{"compound": "orthorhombic SnSi7", "space_group": "No. 35", "method": "LDA", "remark": "doubtful: it includes the strain energy of another functional's geometry", "ΔEf [eV/atom]": 0.2}